DFT results

crystal	case	method	remark	sole stable charge state within the Si0.5Ge0.5 band gap [e]
Si dangling bond (backed by one Ge, one O and one Si) with P in place of the Si near the interface of HfO2/SiO2 on Si0.5Ge0.5(001) strained to Si	0.4 Å deep in Si0.5Ge0.5 from interface 4, the bottom (001) face of Si0.5Ge0.5 in contact with SiO2	r2SCAN	one site in one model; shallow levels aren't counted	0.00
a Ge dangling bond (backed by two Si and one Ge) with added OH near the interface of SiO2 on relaxed Si0.5Ge0.5(001)	0.9 Å into the Si0.5Ge0.5 from interface 1	r2SCAN	one site in one model; shallow levels aren't counted; a lower structure may be missing	0.00